{"formula": "hydroxylated α-quartz SiO2(0001) surface with a geminal silanol density of 9.7 OH/nm²", "case": "etch step (*O)2Si(OH)2 + HF(g) + NH3(g) → (*O)2SiF(OH) + H2O(g) + NH3(g) (HF replacing OH, with NH3 as the proton's relay), 1.44 nm² surface cell", "xc": "rev-vdW-DF2//r2SCAN+rVV10", "remark": "r2SCAN+rVV10 missed its lab check on barriers; a barrierless path may exist; a higher saddle may lie on the way; the saddle covers only a later part of the step; the saddle covers only part of the step; the saddle may be that of another motion", "transition-state energy relative to the adsorbed products [eV]": 0.24}
{"formula": "SiO2 on Si0.75Ge0.25(001) strained to Si", "case": "Si dangling bond (backed by two Si and one Ge, a model of the Pb1 centre) near the interface, 1.0 Å into the Si0.75Ge0.25 from interface 1, total charge +1, reaction: Si-F → bare Si + F in a nearby bond", "xc": "r2SCAN meta-GGA", "remark": "one path at one site in one model; the bonds that change differ from those named; the products have a lower arrangement; not checked against measurements", "reverse energy barrier [eV]": 0.08}
{"formula": "Si(100)-(2×1), with one Cl on each dimer atom", "case": "etch step Cl(g) → Cl (on its neighbour Si), with the surface's C-Si (the named bond) parted (the first reaction of Cl• near the C-Si dimer bond of (*Si)2(*SiCl)CCl; C in place of the reacting Si atom), 1.18 nm² cell", "xc": "HSE06-D3(BJ)//r2SCAN+rVV10 with a ωB97M-V cluster correction", "remark": "r2SCAN+rVV10 missed its lab check on barriers; another bond may react more easily; its electronic state is in doubt; semilocal DFT tends to lower or remove radicals' barriers; the etchant has already bound at the start; the saddle covers only part of the step; the saddle may be that of another motion", "reverse activation barrier, Ea,rev [eV]": 2.08}